MnKGeO4 (P2_1, no. 4) by PBE+U → net moment 0.0 μB/atom
In2GaAlS6 (P-6m2) by r2SCAN+D3(BJ) (remark: doubtful: it includes the strain energy of another functional's geometry) → energy of formation -0.9 eV/atom
ordered SnZr0.5Ti0.5O3 (P4mm, no. 99) by MACE-MPA-0 (machine-learned potential) (remark: doubtful: it relaxed to a cell whose proportions differ from the given one's by over 8%; without LO-TO splitting) → top optical phonon 872 cm-1
InGaAlP3 (indium gallium aluminum phosphide) (Cm, no. 8), at 2 GPa by DFT-PBE → volume 22 Å³/atom
Al4Te2SeS (P3m1), +1.6% biaxial strain in the (0001) plane, other dimensions held by PBE+D3(BJ) (remark: without LO-TO splitting) → top optical phonon 448 cm-1
TaNbO5 (Pmc21) by DFT-PBEsol → lattice constant a 3.785 Å, lattice constant b 7.333 Å, lattice constant c 6.195 Å, density 6.835 g/cm³, mean distance to the nearest neighbour 1.943 Å, shortest distance from O to its first shell of neighbours 1.894 Å
ordered VGe0.5Sn0.5 (P3m1, no. 156) by DFT-PBE (remark: doubtful) → density of states within about 0.2 eV of the Fermi level 0.765 states/eV per atom
Sc2TiAlO6 (scandium titanium aluminum oxide) (P4/mmm, no. 123) by DFT-PBE → lowest optical phonon at the zone centre (negative if imaginary) -200.8 cm⁻¹
ordered Sn0.5Ge0.5 (Imm2, no. 44), +2.4% uniaxial strain along [010] by PET-OMAD-S (machine-learned potential) → energy relative to the unstrained cell 3.188 meV/atom, uniaxial stress, positive in tension 1.432 GPa
ordered Sn0.25Si0.75O2 (Fmm2, no. 42), at 2 GPa by DFT (LDA) → mean electron mass 0.90 m_e
SnCuO2 (tin copper oxide) (P4mm, no. 99) by optB88-vdW → energy of formation -1.0 eV/atom
Ti-Ta-Al compound TiTaAl4 (Imma, no. 74), -1.5% uniaxial strain along [010] by MACE-MPA-0 (machine-learned potential) → volume 16 Å³/atom